First-principles data

According to GLLB-SC, γ-TeO2 (strained +4.5% in shear between [010] and [100]) has an electron effective mass m* of 0.78 m0.

According to HSE06, the rubidium aluminum bismuth hydride RbAlBiH (#160) has an electron effective mass m* of 0.08 m0.